First-principles data

1. amorphous Ga-Zn oxide (Ga:Zn = 1:5), O atom (bonded to 1 Ga and 3 Zn; 2.75 Å from the defect) at interstitial H (charge -1; as H on metal; nearest metals Zn at 1.6 Å, Zn at 2.7 Å, Zn at 2.8 Å, Zn at 3.0 Å and Zn at 3.2 Å): r2SCAN meta-GGA (remark: such values missed their lab check; a learned potential made the glass; usually not the lowest form at this charge; includes a lasting rearrangement of the glass) C_Q (e²qQ/h) of ¹⁷O 2.30 MHz, quadrupolar asymmetry parameter η$_Q$ 0.26
2. addition MoOF$_4$(g) + H$_2$O(g) → Mo(OH)$_2$F$_4$(g): transition-state theory with Eckart tunneling on ωB97M-V//ωB97X-D3(BJ) (remark: not checked against measurements; may be far slower at low pressure) log10 rate constant (cm3 molecule-1 s-1, 100 °C, high-P limit) -28.3, log10 rate constant (cm3 molecule-1 s-1, 200 °C, high-P limit) -25.2, log10 rate constant (cm3 molecule-1 s-1, 300 °C, high-P limit) -23.1, log10 rate constant (cm3 molecule-1 s-1, 400 °C, high-P limit) -21.6